DFT-r2SCAN gives HfP2 [P4/nmm] a N(E) within ~0.2 eV of E_F of 0.310 states/eV per atom.

DFT-PBEsol gives ZrNi5 [Cmmm] (+1.6% uniaxial strain along [010], other dimensions held) a N(E) within ~0.2 eV of E_F of 1.049 states/eV per atom, an E_strained − E_unstrained of 2.567 meV per atom and an axial stress under uniaxial loading (tensile positive) of 4.029 GPa.

HISS gives CaIrN [P42/mmc] (remark: doubtful: it relaxed to a cell whose proportions differ from the given one's by over 8%) a N(E) within ~0.2 eV of E_F of 0.206 states/eV per atom, a G_VRH of 67.93 GPa, a Young's modulus (Voigt–Reuss–Hill average) of 174.3 GPa, an elastic stiffness constant C11 of 503.4 GPa, an elastic stiffness constant C12 of 53.48 GPa and an elastic stiffness constant C13 of 48.95 GPa.

DFT-PBEsol gives Y2LiSb4 [P-4m2] (on the lattice of Y2ZnSb4) a N(E) within ~0.2 eV of E_F of 0.349 states/eV per atom.

DFT-r2SCAN predicts that TiNbCu6 [P4/mmm] has a N(E) within ~0.2 eV of E_F of 0.520 states/eV per atom.

MS0 gives PtPd3 [I4/mmm] a N(E) within ~0.2 eV of E_F of 1.795 states/eV per atom, an average band velocity magnitude at E_F of 2.880 10⁵ m/s and a relative total energy (Pm-3m phase taken as zero) of 9.74 meV per atom.

LDA (VWN) gives cubic TaC a N(E) within ~0.2 eV of E_F of 0.318 states/eV per atom and an average band velocity magnitude at E_F of 9.361 10⁵ m/s.

DFT-r2SCAN predicts that HfMo2TiN2 [Pm] has a N(E) within ~0.2 eV of E_F of 0.429 states/eV per atom, a free-carrier plasma energy averaged over all directions of 4.351 eV and a directionally averaged resistivity–mean free path product of 12.35 10⁻¹⁶ Ω m².

HSE12 predicts that VW2N3 [R32] has a N(E) within ~0.2 eV of E_F of 0.387 states/eV per atom.

DFT-r2SCAN predicts that Sn2Si2CGe3 [Amm2] (at 8 GPa) has a N(E) within ~0.2 eV of E_F of 0.109 states/eV per atom.

HSE12s+SOC gives Sr2Ni2Ru2Si3Ge [C2] (-0.75% biaxial strain in the (001) plane) a N(E) within ~0.2 eV of E_F of 0.241 states/eV per atom, an E_strained − E_unstrained of 1.208 meV per atom and a mean in-plane stress σ_∥ (positive = tensile) of -1.536 GPa.

MS2 gives SrAuAs [P-6m2] (on the lattice of SrAuP) a N(E) within ~0.2 eV of E_F of 0.278 states/eV per atom and an average band velocity magnitude at E_F of 4.220 10⁵ m/s.

DFT-r2SCAN predicts that ZrAu3 [P6_3/mmc] has a N(E) within ~0.2 eV of E_F of 0.633 states/eV per atom.

BEEF-vdW predicts that CoTe5 [P2/m] (at 3 GPa) has a N(E) within ~0.2 eV of E_F of 0.613 states/eV per atom.

DFT (LDA) gives ZrMoN [Pmn21] a N(E) within ~0.2 eV of E_F of 0.572 states/eV per atom.

DFT-r2SCAN gives Ca2InGaN2 [P4mm] a N(E) within ~0.2 eV of E_F of 0.131 states/eV per atom.